Simulation summary

[PBEsol] YGaAl2N4 [#8]: S-wave velocity of the polycrystalline material = 3.563 km s⁻¹, Debye temperature derived from elastic moduli = 514.3 K
[MACE-MPA-0 (machine-learned potential)] Hf3Ru6In2Ga [Immm]: atomic volume = 16 Å³ per atom
[vdW-DF-cx] TlCdFBr2 [#11]: atomic volume = 27 Å³ per atom
[PBEsol] ScAgSe2 [#113]: hole effective mass (harmonic mean over directions) = 0.403 m₀, Hill-averaged shear modulus GH = 31.37 GPa, VRH Young's modulus = 81.55 GPa, elastic stiffness c11 = 103.5 GPa, elastic stiffness c12 = 45.71 GPa
[HISS] KNaBa2Br6 [#146], +1.5% biaxial strain in the (0001) plane, other dimensions held: theoretical energy gap = 6.1 eV
[MACE-MPA-0 (machine-learned potential)] BeHgCdTe3 [Imm2]: Hill-averaged shear modulus GH = 16.34 GPa, VRH Young's modulus = 43.47 GPa, Poisson's ratio (Voigt–Reuss–Hill average) = 0.331, isotropic aggregate VP = 3.235 km s⁻¹, S-wave velocity of the polycrystalline material = 1.627 km s⁻¹, Debye temperature derived from elastic moduli = 171.8 K
[r2SCAN] TiCoAl [I4mm], -0.5% uniaxial strain along [001]: bulk resistivity at room temperature = 50 micro-ohm cm
[optB88-vdW] Hg3ZnS2Te2 [Pmm2]: atomic volume = 30 Å³ per atom
[r2SCAN] SnSi5 [I-4m2], at 3 GPa: volume change = -3.250 %
[RS-DDH] Al2S3 [#12]: theoretical direct band gap = 2.991 eV [measured: Al2S3 (α, P61): band gap 4.1 eV (300 K)]
[r2SCAN] TiIn3 [#139]: density of states within about 0.2 eV of the Fermi energy = 0.479 states/eV per atom, average band velocity magnitude at EF = 4.762 10⁵ m/s, unscreened plasma energy averaged over polarisation directions = 3.951 eV, ab-plane unscreened plasma frequency = 4.070 eV, intraband plasma frequency ωp (E ∥ c) = 3.701 eV, direction-averaged resistivity scaling figure of merit (ρ0λ) = 17.39 10⁻¹⁶ Ω m²
[PBEsol] SrHfP2O8 [#12]: Hill-averaged shear modulus GH = 41.60 GPa, VRH Young's modulus = 102.9 GPa, Poisson's ratio (Voigt–Reuss–Hill average) = 0.237, isotropic aggregate VP = 5.146 km s⁻¹, S-wave velocity of the polycrystalline material = 3.020 km s⁻¹
[SevenNet-0 (machine-learned potential)] Co3PtN [#221], +1% biaxial strain in the (001) plane: atomic volume = 11 Å³ per atom
[MACE-MPA-0 (machine-learned potential)] Ti6TaMoGe4 [#12]: atomic volume = 16 Å³ per atom
[r2SCAN] ScNbO4 [#15] (remark: doubtful): hole effective mass (harmonic mean over directions) = 2.541 m₀
[r2SCAN] BeZn4S4Te [R3m], -3.6% uniaxial strain along [11-20], other dimensions held (remark: without LO-TO splitting): maximum zone-center phonon frequency (no LO-TO splitting) = 604 cm⁻¹
[PBEsol] BaMgGa3 [#119] (remark: without LO-TO splitting): maximum zone-center phonon frequency (no LO-TO splitting) = 234 cm⁻¹
[PBEsol] CaInLiS3 [#12]: Hill-averaged shear modulus GH = 34.16 GPa, VRH Young's modulus = 86.70 GPa, Poisson's ratio (Voigt–Reuss–Hill average) = 0.269, isotropic aggregate VP = 5.450 km s⁻¹, S-wave velocity of the polycrystalline material = 3.063 km s⁻¹
[LDA] MoRu2Ni2 [I4mm], +3% shear strain between [001] and [110]: density of states within about 0.2 eV of the Fermi energy = 1.200 states/eV per atom
[HSE06+D3(BJ)] ordered In1.5Al0.5S3 [#8], +2.4% shear strain between [100] and [010] (remark: doubtful: the cells may differ in a second way, such as a distortion that only some of them made, so their differences needn't come from the stated change): theoretical direct band gap = 1.869 eV, strain energy = 0.004 meV per atom, shear component of the stress tensor = 0.575 GPa
[r²SCAN+rVV10] LaFe2SiP [#107]: atomic volume = 16 Å³ per atom
[SCAN0] CsAlH4 [#216]: atomic volume = 21 Å³ per atom
[r2SCAN] TaNb2W3 [#38]: λ = 0.339, electron mean free path (EMFP) at 300 K = 11.38 nm
[PBEsol] ordered In0.6Al0.4Sb [#160]: atomic volume = 32 Å³ per atom